1. amorphous In-Ga-Zn oxide (In:Ga:Zn = 1:2:1), O atom (bonded to 1 In, 1 Ga and 1 Zn; 2.81 Å from the defect) at an O vacancy holding one H (charge -1; as H on metal; the missing O was bonded to 1 In, 2 Ga and 1 Zn; nearest metals Zn at 1.8 Å, In at 2.2 Å, Ga at 2.4 Å, Ga at 3.1 Å and Zn at 3.4 Å): LAK on r2SCAN geometries (remark: such values missed their lab check; a learned potential made the glass; it may ionize in a larger cell; metals trap two of the electrons, and in HSE06 such forms are almost never as stable as charge +1) NQCC C_Q for ¹⁷O 4.72 MHz
2. a Ge dangling bond (backed by two Ge and one O) with P in place of the Ge near the interface of HfO2 on Ge(001), 0.3 Å into the Ge from interface 2, the lower (001) face of Ge against HfO2: HSE06 hybrid DFT (remark: one site in one model) net spin magnetic moment in charge state -1 1 μ_B, minimum bond length at the P atom (P–Ge bond), charge state -1 2.337 Å, IAO atomic charge of P for the defect in charge state -1 0.03 e, largest local magnetic moment by Hirshfeld analysis, on P, charge state -1 0.70 μ_B
3. first intermediate in the aqueous cleavage of the Si-O bond of Si(OH)2F-OSiH3 (a cluster model of SiO2) by water (helped by H2PO4⁻), 3 further explicit waters, etchant at 1 mol/L, associative path; at this point: adduct: ωB97M-V/SMD//B3LYP-D4 bond order (Wiberg) of the Si–O linkage to the departing fragment 0.69, IAO atomic charge at the Si centre 1.92 e, IAO charge on the leaving O -1.02 e
4. clean Si(001)-(2×1) apart from the reaction site, reaction SH* → S* + H* (decomposition of an adsorbed fragment; the group's H moves to a surface Si atom that is two bonds from its site, and its S atom bonds to a surface Si atom that is two bonds from its site) at the two atoms of one dimer (Si-SH and Si-H), A = 2.36 nm² per surface cell: r2SCAN+rVV10 (remark: its electronic state is in doubt) H-Si bond length of the newly formed bond in the product 1.49 Å, S-Si bond length of the newly formed bond in the product 2.25 Å
5. amorphous SiO2 with 4.1 OH per nm², reaction O-H* + Si3H8 → O-SiH(SiH3)2* + H2, 1.45 nm² cell, gas at 10 Pa: transition-state theory on rev-vdW-DF2//r2SCAN+rVV10 (remark: not checked against measurements; one patch of a glass that a learned potential made; the slab has a lower form) log10 of the first-order rate constant for desorption of the gaseous product in s⁻¹ at 250 °C 12.5
6. N/NiAl(110), CsCl-type substrate, one adsorbed N atom per cell, lateral cell area of 93 Å²: LAK + Boltzmann transport (remark: the same calculation in r2SCAN missed its lab check on pure metals) fraction of drift momentum lost in surface scattering, 1 - p (0 if specular) 0.555, current-direction-averaged slope of film resistivity versus inverse thickness per surface, thick-film limit 7.72 μΩ cm nm, dρ/d(1/t) per surface in the thick-film limit, J ∥ [001] 3.71 μΩ cm nm, dρ/d(1/t) per surface in the thick-film limit, J ∥ [1-10] 11.77 μΩ cm nm, per-defect diffuse scattering cross section 30.6 Å², Δ(ρt)/nd with nd in nm⁻² (clean surface as reference) 4.25 μΩ cm nm
7. oxygen–silver neutral-atom pair in isolation, lowest electronic state found, head-on collision, vs. center-of-mass energy: scalar-relativistic r2SCAN (remark: not checked against measurements) distance of closest approach r0 at E = 1000 eV 0.4552 Å, distance of closest approach r0 at E = 3000 eV 0.2951 Å
8. amorphous In-Ga-Zn oxide (In:Ga:Zn = 2:1:1), O atom (bonded to 1 In, 1 Ga and 2 Zn at 1.89 to 2.14 Å), defect-free, quenched sample 6: r2SCAN with semicore states (remark: such values missed their lab check; a learned potential made the glass) NQCC C_Q for ¹⁷O 4.41 MHz
9. amorphous InGaZnO4 of low density (4.75 g/cm³), O atom (bonded to 1 In and 2 Zn; 2.97 Å from the defect) at an O vacancy holding one H (charge +1; as H on metal; the missing O was bonded to 1 Ga and 3 Zn; nearest metals Ga at 1.7 Å, Zn at 2.0 Å, Zn at 2.3 Å, Zn at 2.6 Å and Ga at 3.8 Å): LAK on r2SCAN geometries (remark: such values missed their lab check; a learned potential made the glass) NQCC C_Q for ¹⁷O 4.97 MHz
10. reaction Ti(CH3CH(CH3)O)3(NH)* + H* → Ti(CH3CH(CH3)O)2(NH)* + CH3CH(CH3)OH* on N/Ti-terminated TiN(100): harmonic transition-state theory on optB88-vdW//rev-vdW-DF2 (remark: the same calculation in rev-vdW-DF2 missed its lab check on barriers; the saddle is only one stage's, and another may be higher; DFT didn't follow the whole path) log10 of the forward reaction rate per site in s⁻¹ at unit coverages and 200 °C -3.5, log10 of the forward reaction rate per site in s⁻¹ at unit coverages and 300 °C -0.6, log10 of the forward reaction rate per site in s⁻¹ at unit coverages and 400 °C 1.5, log10 of the reverse rate coefficient in s⁻¹ per surface site at 300 °C, for unit coverages of the reacting species 10.9
11. amorphous In-Ga oxide (In:Ga = 1:5), Ga atom (bonded to 4 O; 3.86 Å from the defect) at an O vacancy holding one H (charge -1; as H on metal; the missing O was bonded to 1 In and 3 Ga; nearest metals Ga at 1.5 Å, Ga at 2.1 Å, Ga at 2.1 Å, In at 2.3 Å and In at 3.5 Å): r2SCAN meta-GGA (remark: such values missed their lab check; a learned potential made the glass; metals trap two of the electrons, and in HSE06 such forms are almost never as stable as charge +1) quadrupole interaction constant C_Q of the ⁷¹Ga nucleus 24.2 MHz, electric-field-gradient (EFG) asymmetry η 0.72
12. O dangling bond (backed by one Ge) with added H near the interface of GeO2 on Ge(001) (model 2), distance from interface 2 into the amorphous GeO2: 4.3 Å: HSE06 hybrid DFT (remark: one site in one model; a lower structure may be missing; includes a wider rearrangement of the stack; not checked against measurements) ΔE_pass (molecular H2 reference, EF at Ge midgap, negative if exothermic) -1.78 eV
13. adsorbate reaction BCl* + H* ⟶ HCl* + B* on the (321) surface of molybdenum: r2SCAN+rVV10//rev-vdW-DF2 (remark: not checked against measurements) reaction energy with each species adsorbed separately 2.12 eV
14. Zn–SiH3 bond cleavage in gas-phase Zn(SiH3): B2GP-PLYP-D3(BJ)//ωB97X-D3(BJ) (remark: not checked against measurements) bond dissociation energy at 0 K 0.59 eV
15. gaseous MoO2(NEtMe)⁻, singlet, anion of: (ethylmethylamido)dioxomolybdenum: ωB97X-D3(BJ) zero-point energy 3.161 eV
16. loss of one O atom from adsorbed WO2I to the W(110) surface, leaving WOI* and O*: optB88-vdW//rev-vdW-DF2 (remark: this method puts whole depositions too far uphill) reaction energy with each species adsorbed separately -1.03 eV